DFT results

Within r2SCAN ΔSCF on r2SCAN+rVV10 geometries, a C atom (in CH2O; bonded to 2 H and O, and to O of the surface) of reacted HCHO (inserted into a surface Si-O bond) on amorphous SiO₂ surface with OH at an areal density of 4.1 nm⁻² (θ = 0.69 nm⁻²) (remark: its lab check passed, but had no case like this; one small patch, and a learned potential made the glass; the surface is metastable, as it has a lower form; other products may be lower) is found to have a C 1s core-electron binding energy (CEBE) from the adsorbate-free substrate's vacuum level on a scale anchored to one measured line of 294.39 eV.
Within RPBE ΔSCF on r2SCAN+rVV10 geometries, a C atom (bonded to F and 2 C, and to Cu of the surface; one of 2 alike) of intact adsorbed hexafluorobutadiene on clean Cu(111) (θ = 1.14 nm⁻²) (remark: its lab check passed, but had no case like this) is found to have an E_B(C 1s) (E_F = 0, calibrated to one experimental line) of 286.16 eV.
A C atom (in C2H3O2; bonded to 3 H and C) of reacted acetic acid (split into C2H3O2 (on Al) and H (on N)) on bare AlN(10-10) (coverage 1.08 per nm²) was studied in PBEsol ΔSCF on r2SCAN+rVV10 geometries (remark: its lab check passed, but had no case like this; other products may be lower), where its C 1s core-electron binding energy (CEBE) from the adsorbate-free substrate's vacuum level on a scale anchored to one measured line equals 290.83 eV.
A C atom (in C9H24HfN3; bonded to 3 H and N; one of 3 alike) of the adsorbed product of the step Hf(NEtMe)4 → Hf(NEtMe)3* + NEtMe* on p(2×2) asymmetric-dimer reconstruction of clean Si(100) (θ = 0.85 nm⁻²) was studied in PBEsol ΔSCF on r2SCAN+rVV10 geometries (remark: its lab check passed, but had no case like this; the product may have lower forms), where its C 1s core-electron binding energy (CEBE) from the adsorbate-free substrate's vacuum level on a scale anchored to one measured line equals 290.84 eV.
Within r2SCAN ΔSCF on r2SCAN+rVV10 geometries, a C atom (bonded to N and 2 C; 4.2 Å above the adsorbate-free surface's top heavy atom) of intact adsorbed benzotriazole on bare, unpassivated (100) TiN (θ = 0.86 nm⁻²) (remark: its lab check passed, but had no case like this; the hole is probably overscreened in this small cell; a charge-transfer final state, so the main line may lie higher) is found to have an E_B(C 1s) (E_F = 0, calibrated to one experimental line) of 286.50 eV.
A C atom (in C10H24MoN3; bonded to N and 3 C; one of 2 alike) of reacted Mo(NtBu)2(NMe2)2 (split into C10H24MoN3 (on Mo) and C2H6N (on Mo)) on clean Mo(110) (θ = 0.65 nm⁻²) was studied in r2SCAN ΔSCF on r2SCAN+rVV10 geometries (remark: its lab check passed, but had no case like this; other products may be lower), where its E_B(C 1s) (E_F = 0, calibrated to one experimental line) equals 286.20 eV.
A C atom (bonded to H and 2 C, and to 2 Ru of the surface; one of 2 alike) of intact adsorbed RuCp2 on clean Ru(0001) (θ = 0.99 nm⁻²) was studied in PBEsol ΔSCF on r2SCAN+rVV10 geometries (remark: its lab check passed, but had no case like this; partly dissociated, with a bond stretched by over 18%; at best metastable, as a reacted form is lower), where its E_B(C 1s) (E_F = 0, calibrated to one experimental line) equals 284.73 eV.
A C atom (bonded to 3 H and In; one of 2 alike) of gaseous chlorodimethylindium (InMe2Cl) (isolated-molecule calculation) was studied in RPBE ΔSCF on r2SCAN+rVV10 geometries (remark: its lab check passed, but lacked some of these elements), where its C 1s BE (vs. E_vac, one-point calibration to experiment) equals 290.05 eV and its XPS chemical shift of C 1s vs. C bonded to 4 H in CH₄(g) equals -0.79 eV.
Within r2SCAN ΔSCF on r2SCAN+rVV10 geometries, a C atom (in C6H17N2OZr; bonded to 3 H and C; one of 2 alike) of the adsorbed product of the step O-Zr(NEtMe)3* + H2O → O-Zr(NEtMe)2(OH)* + HNEtMe (earlier: Zr(NEtMe)4 binds at O-H and loses NEtMe as HNEtMe) on amorphous InGaZnO₄ surface with OH at an areal density of 6.9 nm⁻² (θ = 0.86 nm⁻²) (remark: its lab check passed, but had no case like this; one small patch, and a learned potential made the glass; the surface is metastable, as it has a lower form; the product may have lower forms) is found to have a C 1s core-electron binding energy (CEBE) from the adsorbate-free substrate's vacuum level on a scale anchored to one measured line of 289.65 eV.
A C atom (bonded to O and 2 C) of intact adsorbed acetylacetone (enol) on distorted cubic TaN(100) without adsorbates (θ = 0.65 nm⁻²) was studied in RPBE ΔSCF on r2SCAN+rVV10 geometries (remark: its lab check passed, but had no case like this; the thin slab distorts; the surface is metastable, as it has a lower form; the slab is probably too thin, so it may be 0.4 eV off; at best metastable, as a reacted form is lower), where its E_B(C 1s) (E_F = 0, calibrated to one experimental line) equals 286.16 eV.
Within r2SCAN ΔSCF on r2SCAN+rVV10 geometries, a C atom (bonded to 3 H and C; C-C 1.50 Å) of intact adsorbed acetone on clean W(110) (θ = 0.88 nm⁻²) (remark: its lab check passed, but had no case like this) is found to have an E_B(C 1s) (E_F = 0, calibrated to one experimental line) of 284.60 eV.
A C atom (in C7H11HfN; bonded to H, 2 C and Hf; one of 5 alike) of the adsorbed product of the step O-H* + O-Hf(C5H5)(NMe2)2* → (O)2Hf(C5H5)(NMe2)* + HNMe2 (earlier: HfCp(NMe2)3 binds at O-H and loses NMe2 as HNMe2) on hydroxylated m-ZrO₂(1̄11) at a bridging OH coverage of 4.5 nm⁻² (θ = 0.75 nm⁻²) was studied in PBEsol ΔSCF on r2SCAN+rVV10 geometries (remark: its lab check passed, but had no case like this; the product may have lower forms), where its C 1s core-electron binding energy (CEBE) from the adsorbate-free substrate's vacuum level on a scale anchored to one measured line equals 289.54 eV.
Within r2SCAN ΔSCF on r2SCAN+rVV10 geometries, a C atom (in C2H6Ga; bonded to 3 H and Ga; one of 2 alike) of reacted GaMe3 (split into C2H6Ga (on Ge) and CH3 (on Ge)) on p(2×2) asymmetric-dimer reconstruction of clean Ge(100) (θ = 0.78 nm⁻²) (remark: its lab check passed, but had no case like this; other products may be lower) is found to have a C 1s core-electron binding energy (CEBE) from the adsorbate-free substrate's vacuum level on a scale anchored to one measured line of 288.66 eV.
Within HSE06 ΔSCF on r2SCAN+rVV10 geometries, a C atom (bonded to H and 2 C; the highest in binding energy of 3 such; one of 2 alike) of gaseous toluene (isolated-molecule calculation) is found to have a C 1s BE (vs. E_vac, one-point calibration to experiment) of 290.20 eV and a XPS chemical shift of C 1s vs. C bonded to 4 H in CH₄(g) of -0.64 eV.
A C atom (in C6H19HfN4; bonded to 2 H, N and C; one of 2 alike) of the adsorbed product of the step N-Hf(NEtMe)3* + N2H4 → N-Hf(NEtMe)2(NHNH2)* + HNEtMe (earlier: Hf(NEtMe)4 binds at N-H and loses NEtMe as HNEtMe) on β-Si₃N₄(0001) slab terminated by 6.0 NH₂ and 6.0 NH per square nanometer of surface (θ = 0.67 nm⁻²) was studied in r2SCAN ΔSCF on r2SCAN+rVV10 geometries (remark: its lab check passed, but had no case like this; the product may have lower forms), where its C 1s core-electron binding energy (CEBE) from the adsorbate-free substrate's vacuum level on a scale anchored to one measured line equals 289.36 eV.
Within PBEsol ΔSCF on r2SCAN+rVV10 geometries, a C atom (bonded to 2 H and O, and to Rh of the surface) of intact adsorbed HCHO on clean Rh(111) (θ = 1.01 nm⁻²) is found to have an E_B(C 1s) (E_F = 0, calibrated to one experimental line) of 284.45 eV.
Within r2SCAN ΔSCF on r2SCAN+rVV10 geometries, a C atom (bonded to O and Cr, and to 2 Ru and Al of the surface; one of 4 alike) of intact adsorbed Cr(CO)6 on bare, unpassivated (110) RuAl (θ = 1.00 nm⁻²) (remark: its lab check passed, but had no case like this; at best metastable, as a reacted form is lower) is found to have an E_B(C 1s) (E_F = 0, calibrated to one experimental line) of 285.24 eV.
Within RPBE ΔSCF on r2SCAN+rVV10 geometries, a C atom (bonded to H, 2 C and Ru; C-C 1.43 Å, C-Ru 2.18 Å) of gaseous (2,4-dimethylpentadienyl)(ethylcyclopentadienyl)ruthenium (Ru(EtCp)(dmpd)) (isolated-molecule calculation) (remark: its lab check passed, but lacked some of these elements) is found to have a C 1s BE (vs. E_vac, one-point calibration to experiment) of 289.90 eV and a XPS chemical shift of C 1s vs. C bonded to 4 H in CH₄(g) of -0.94 eV.
A C atom (bonded to 3 H and S) of gaseous methanethiol (MeSH) (isolated molecule) was studied in HSE06 ΔSCF on r2SCAN+rVV10 geometries, where its C 1s BE (vs. E_vac, one-point calibration to experiment) equals 291.60 eV and its XPS chemical shift of C 1s vs. C bonded to 4 H in CH₄(g) equals 0.76 eV.
Within RPBE ΔSCF on r2SCAN+rVV10 geometries, a C atom (bonded to 3 H and C; one of 4 alike) of gaseous tetraethylgermane (GeEt4) (isolated molecule) is found to have a C 1s BE (vs. E_vac, one-point calibration to experiment) of 290.31 eV and a XPS chemical shift of C 1s vs. C bonded to 4 H in CH₄(g) of -0.53 eV.
A C atom (bonded to O and 3 C; one of 2 alike) of gaseous bis(1-dimethylamino-2-methyl-2-propoxo)tin (Sn(dmamp)2) (isolated-molecule calculation) was studied in HSE06 ΔSCF on r2SCAN+rVV10 geometries, where its C 1s BE (vs. E_vac, one-point calibration to experiment) equals 291.22 eV and its XPS chemical shift of C 1s vs. C bonded to 4 H in CH₄(g) equals 0.38 eV.
A C atom (bonded to 3 H and C; C-C 1.51 Å) of gaseous N,N'-dimethyl-2,4-pentanediimine (enamine) (Hnacnac) (isolated molecule) was studied in r2SCAN ΔSCF on r2SCAN+rVV10 geometries, where its C 1s BE (vs. E_vac, one-point calibration to experiment) equals 290.25 eV, its XPS chemical shift of C 1s vs. C bonded to 4 H in CH₄(g) equals -0.59 eV, its initial-state part of BE(C 1s) − BE(1s of C bonded to 4 H in CH₄ gas) equals 0.24 eV and its screening term in ΔE_B(C 1s) relative to C bound to 4 H in CH₄(g) equals -0.83 eV.
A C atom (in CH3; bonded to 3 H, and to O of the surface) of reacted CH2 (turned into CH3 (with H from the slab, on O)) on amorphous Al2O3 with 7.2 OH per nm² (coverage 0.90 per nm²) was studied in PBEsol ΔSCF on r2SCAN+rVV10 geometries (remark: one small patch, and a learned potential made the glass; the surface is metastable, as it has a lower form; other products may be lower), where its C 1s core-electron binding energy (CEBE) from the adsorbate-free substrate's vacuum level on a scale anchored to one measured line equals 291.58 eV.
A C atom (in CH3; bonded to 3 H, and to Si of the surface) of reacted AlMe2Cl (split into CH3AlCl (on Ni and Si) and CH3 (on Si)) on bare NiSi(010), in the setting Pnma, whose b is the shortest axis (coverage 0.89 per nm²) was studied in RPBE ΔSCF on r2SCAN+rVV10 geometries (remark: its lab check passed, but had no case like this; the thin slab distorts; the surface is metastable, as it has a lower form; other products may be lower), where its E_B(C 1s) (E_F = 0, calibrated to one experimental line) equals 283.58 eV.
A C atom (bonded to 2 H, C and Zn; one of 2 alike) of intact adsorbed ZnEt2 on clean Al(111) (θ = 0.91 nm⁻²) was studied in r2SCAN ΔSCF on r2SCAN+rVV10 geometries (remark: its lab check passed, but had no case like this; at best metastable, as a reacted form is lower), where its E_B(C 1s) (E_F = 0, calibrated to one experimental line) equals 283.16 eV.
A C atom (in C5H5Mg; bonded to H, 2 C and Mg; one of 5 alike) of the adsorbed product of the step O-H* + MgCp2 → O-Mg(C5H5)* + CpH on hydroxylated MgO(111) (13.1 bridging OH/nm²) (θ = 1.09 nm⁻²) was studied in r2SCAN ΔSCF on r2SCAN+rVV10 geometries (remark: its lab check passed, but had no case like this; the product may have lower forms), where its C 1s core-electron binding energy (CEBE) from the adsorbate-free substrate's vacuum level on a scale anchored to one measured line equals 287.39 eV.
Within RPBE ΔSCF on r2SCAN+rVV10 geometries, a C atom (bonded to 3 H and Si; one of 3 alike) of intact adsorbed SiHMe3 on bare, unpassivated (110) NiAl (θ = 1.08 nm⁻²) (remark: its lab check passed, but had no case like this; the hole is probably overscreened in this small cell) is found to have an E_B(C 1s) (E_F = 0, calibrated to one experimental line) of 284.51 eV.
Within RPBE ΔSCF on r2SCAN+rVV10 geometries, a C atom (in C2H5; bonded to 3 H and C) of reacted GaEt3 (split into C4H10Ga (on Co) and C2H5 (on Co)) on clean Co(0001) (θ = 1.19 nm⁻²) (remark: its lab check passed, but had no case like this; other products may be lower) is found to have an E_B(C 1s) (E_F = 0, calibrated to one experimental line) of 284.44 eV.
A C atom (in C3H9Si; bonded to 3 H and Si; one of 3 alike) of the adsorbed product of the step SiHMe3 → SiMe3* + H* on clean Ir(111) (θ = 0.98 nm⁻²) was studied in PBEsol ΔSCF on r2SCAN+rVV10 geometries (remark: its lab check passed, but had no case like this; the product may have lower forms), where its E_B(C 1s) (E_F = 0, calibrated to one experimental line) equals 282.89 eV.
Within RPBE ΔSCF on r2SCAN+rVV10 geometries, a C atom (bonded to 2 H, N and C; one of 2 alike) of gaseous pyrrolidine (isolated-molecule calculation) is found to have a C 1s BE (vs. E_vac, one-point calibration to experiment) of 291.11 eV and a XPS chemical shift of C 1s vs. C bonded to 4 H in CH₄(g) of 0.27 eV.
Within PBEsol ΔSCF on r2SCAN+rVV10 geometries, a C atom (bonded to 3 H and Al, and to Ti of the surface; one of 2 alike) of intact adsorbed AlMe2(OiPr) on clean C54-TiSi₂(001) (θ = 0.64 nm⁻²) (remark: its lab check passed, but had no case like this; the thin slab distorts; the surface is metastable, as it has a lower form; a bond of the surface opens) is found to have an E_B(C 1s) (E_F = 0, calibrated to one experimental line) of 284.12 eV.
Within r2SCAN ΔSCF on r2SCAN+rVV10 geometries, a C atom (bonded to 3 F and C; one of 2 alike) of intact adsorbed hexafluoroacetylacetone (enol) on p(2×2) asymmetric-dimer phase of clean Si₀.₅Ge₀.₅(100) (θ = 0.82 nm⁻²) (remark: its lab check passed, but had no case like this; one random arrangement of the alloy; less sure, as electrons probably drifted into a level that the hole pulls down) is found to have a C 1s core-electron binding energy (CEBE) from the adsorbate-free substrate's vacuum level on a scale anchored to one measured line of 296.82 eV.